Computed values

formula, case, functional, remark, result
"AlN:Tl (P63mc, [Tl] = 1.3×10²¹ cm⁻³, 2.78% of Al sites)", "periodic charge-neutral doping, pristine r2SCAN lattice constants, SOC not included", LAK on r2SCAN geometries, not checked against measurements, "shift of the valence band maximum on doping, referenced to the host atomic cores 0.061 eV; valence-band-edge spectral weight after doping 79 %; Tl character of the VBM 4.3 %"
AlAs (F-43m) with Ge on 3.12% of the As sites (6.8×10²⁰ cm⁻³), "periodic array of neutral dopants, at the undoped r2SCAN lattice, no spin-orbit coupling", TASK on r2SCAN geometries, not checked against measurements, "shift of the valence band maximum on doping, referenced to the host atomic cores 0.214 eV; valence-band-edge spectral weight after doping 78 %; Ge character of the VBM 17 %; ΔE_CBM (doped minus undoped, host cores aligned) 0.041 eV; Bloch spectral weight of the CB edge 100 %; atom-projected weight of Ge at the conduction band edge EC 1.2 %"
heavily doped CdTe (F-43m) with 6.25% substitution of Te by Cl ([Cl] = 9.0×10²⁰ cm⁻³), "periodic dopant array, charge state q = 0, cell fixed to the undoped r2SCAN+rVV10 lattice, no SOC", r2SCAN, not checked against measurements, "shift of the valence band maximum on doping, referenced to the host atomic cores -0.120 eV; valence-band-edge spectral weight after doping 90 %; Cl character of the VBM 0.7 %; ΔE_CBM (doped minus undoped, host cores aligned) -0.263 eV; Bloch spectral weight of the CB edge 93 %; atom-projected weight of Cl at the conduction band edge EC 2.2 %"
"heavily aluminum-doped ZnTe (F-43m, 1.1×10²¹ dopant atoms/cm³ on 6.25% of the zinc sites)", "periodic dopant array, charge state q = 0, cell fixed to the undoped r2SCAN+rVV10 lattice, no SOC", TASK on r2SCAN geometries, not checked against measurements, "shift of the valence band maximum on doping, referenced to the host atomic cores -0.107 eV; valence-band-edge spectral weight after doping 97 %; Al character of the VBM 0.2 %; ΔE_CBM (doped minus undoped, host cores aligned) -0.106 eV; Bloch spectral weight of the CB edge 98 %; atom-projected weight of Al at the conduction band edge EC 4.7 %"
cubic BN (F-43m) with C/(C+B) = 3.12% (2.7×10²¹ cm⁻³), "neutral impurities periodically arranged on sites of 3m symmetry, undoped crystal's r2SCAN cell dimensions, no spin-orbit interaction", r2SCAN, not checked against measurements, "shift of the valence band maximum on doping, referenced to the host atomic cores 0.054 eV; valence-band-edge spectral weight after doping 89 %; C character of the VBM 0.7 %; spin splitting at the top of the valence band (E_minority − E_majority) 0.051 eV; ΔE_CBM (doped minus undoped, host cores aligned) 0.020 eV; Bloch spectral weight of the CB edge 89 %"
heavily doped InP (F-43m) with 1.56% substitution of In by Sc ([Sc] = 3.1×10²⁰ cm⁻³), "periodic dopant array, charge state q = 0, cell fixed to the undoped r2SCAN+rVV10 lattice, no SOC", TASK on r2SCAN geometries, not checked against measurements, "shift of the valence band maximum on doping, referenced to the host atomic cores -0.031 eV; valence-band-edge spectral weight after doping 97 %; Sc character of the VBM 0.9 %; ΔE_CBM (doped minus undoped, host cores aligned) 0.030 eV; Bloch spectral weight of the CB edge 98 %; atom-projected weight of Sc at the conduction band edge EC 0.1 %"
rutile GeO2 (P42/mnm) with Mo on 4.17% of the Ge sites (1.5×10²¹ cm⁻³), "periodic array of neutral dopants, at the undoped r2SCAN lattice, no spin-orbit coupling", HSE06 on r2SCAN geometries, not checked against measurements, "shift of the valence band maximum on doping, referenced to the host atomic cores -0.014 eV; valence-band-edge spectral weight after doping 99 %; Mo character of the VBM 0.1 %; spin splitting at the top of the valence band (E_minority − E_majority) 0.013 eV; ΔE_CBM (doped minus undoped, host cores aligned) 0.195 eV; Bloch spectral weight of the CB edge 94 %"
rutile GeO2 (P42/mnm) with Ce on 4.17% of the Ge sites (1.5×10²¹ cm⁻³), "periodic array of neutral dopants, at the undoped r2SCAN lattice, site symmetry mmm, no spin-orbit coupling", HSE06 on r2SCAN geometries, "not checked against measurements; another form is close in energy, and other methods may prefer it", "shift of the valence band maximum on doping, referenced to the host atomic cores 0.015 eV; valence-band-edge spectral weight after doping 95 %; Ce character of the VBM 0.0 %; ΔE_CBM (doped minus undoped, host cores aligned) 0.275 eV; Bloch spectral weight of the CB edge 89 %; atom-projected weight of Ce at the conduction band edge EC 0.2 %"
heavily doped AlP (F-43m) with 1.56% substitution of Al by Ge ([Ge] = 3.8×10²⁰ cm⁻³), "periodic charge-neutral doping, pristine r2SCAN lattice constants, SOC not included", TASK on r2SCAN geometries, "not checked against measurements; dopant states pin the Fermi level, so the carrier count is an estimate", "shift of the valence band maximum on doping, referenced to the host atomic cores -0.010 eV; valence-band-edge spectral weight after doping 100 %; Ge character of the VBM 0.2 %; spin splitting at the top of the valence band (E_minority − E_majority) 0.005 eV; ΔE_CBM (doped minus undoped, host cores aligned) -0.021 eV; Bloch spectral weight of the CB edge 99 %"
vanadium-doped SiGe (F-43m) with a dopant concentration of 3.7×10²⁰ atoms/cm³ (1.56% of the germanium replaced), "long-range-ordered alloy, regularly spaced neutral dopants, constrained to the pristine r2SCAN cell, no SO coupling", LAK on r2SCAN geometries, not checked against measurements, "shift of the valence band maximum on doping, referenced to the host atomic cores -0.019 eV; valence-band-edge spectral weight after doping 93 %; V character of the VBM 6.6 %; spin splitting at the top of the valence band (E_minority − E_majority) 0.061 eV; ΔE_CBM (doped minus undoped, host cores aligned) 0.027 eV; Bloch spectral weight of the CB edge 90 %"
"MgZnO2, Pmc2₁ phase, with 6.25% of Zn replaced by Ga (1.3 × 10^21 cm^-3)", "long-range-ordered alloy, regularly spaced neutral dopants, constrained to the pristine r2SCAN cell, no SO coupling", r2SCAN, not checked against measurements, "shift of the valence band maximum on doping, referenced to the host atomic cores -0.039 eV; valence-band-edge spectral weight after doping 91 %; Ga character of the VBM 0.1 %; ΔE_CBM (doped minus undoped, host cores aligned) -0.120 eV; Bloch spectral weight of the CB edge 99 %; atom-projected weight of Ga at the conduction band edge EC 3.8 %"
In2O3 (Ia-3) with Mn on 3.12% of the In sites (9.5×10²⁰ cm⁻³), "periodic array of neutral dopants, site beside 6 O, at the undoped r2SCAN lattice, site symmetry 2, no spin-orbit coupling", TASK on r2SCAN geometries, "not checked against measurements; another form is close in energy, and other methods may prefer it", "shift of the valence band maximum on doping, referenced to the host atomic cores 0.028 eV; valence-band-edge spectral weight after doping 94 %; Mn character of the VBM 4.2 %; spin splitting at the top of the valence band (E_minority − E_majority) -0.005 eV; ΔE_CBM (doped minus undoped, host cores aligned) 0.071 eV; Bloch spectral weight of the CB edge 99 %"
2H-MoSe2 (P63/mmc) with I on 1% of the Se sites (3.2×10²⁰ cm⁻³), "bulk layered crystal, periodic array of neutral dopants, at the undoped r2SCAN+rVV10 lattice, no spin-orbit coupling", TASK on r2SCAN+rVV10 geometries, not checked against measurements; its carriers are neither clearly free nor bound, "shift of the valence band maximum on doping, referenced to the host atomic cores -0.010 eV; valence-band-edge spectral weight after doping 99 %; I character of the VBM 0.1 %; spin splitting at the top of the valence band (E_minority − E_majority) 0.017 eV"
BAs (F-43m) with Zn on 1.56% of the B sites (5.7×10²⁰ cm⁻³), "periodic array of neutral dopants, at the undoped r2SCAN lattice, no spin-orbit coupling", HSE06 on r2SCAN geometries, not checked against measurements, "shift of the valence band maximum on doping, referenced to the host atomic cores 0.197 eV; valence-band-edge spectral weight after doping 83 %; Zn character of the VBM 4.4 %; ΔE_CBM (doped minus undoped, host cores aligned) 0.035 eV; Bloch spectral weight of the CB edge 98 %; atom-projected weight of Zn at the conduction band edge EC 0.7 %"
"heavily sodium-doped ZnTe (F-43m, 1.1×10²¹ dopant atoms/cm³ on 6.25% of the zinc sites)", "periodic dopant array, charge state q = 0, cell fixed to the undoped r2SCAN+rVV10 lattice, no SOC", HSE06 on r2SCAN geometries, not checked against measurements, "shift of the valence band maximum on doping, referenced to the host atomic cores 0.110 eV; valence-band-edge spectral weight after doping 94 %; Na character of the VBM 0.1 %; ΔE_CBM (doped minus undoped, host cores aligned) 0.139 eV; Bloch spectral weight of the CB edge 89 %; atom-projected weight of Na at the conduction band edge EC 0.1 %"
"2H-WSe2:V (P63/mmc, 12.5% W-site substitution, [V] = 2.0×10²¹ cm⁻³)", "periodically doped bulk layered solid, neutral dopants, cell held at the pristine r2SCAN+rVV10 size and shape, no spin-orbit interaction", r2SCAN on r2SCAN+rVV10 geometries, not checked against measurements, "shift of the valence band maximum on doping, referenced to the host atomic cores 0.205 eV; valence-band-edge spectral weight after doping 87 %; V character of the VBM 24 %; spin splitting at the top of the valence band (E_minority − E_majority) 0.235 eV; ΔE_CBM (doped minus undoped, host cores aligned) 0.078 eV; Bloch spectral weight of the CB edge 97 %"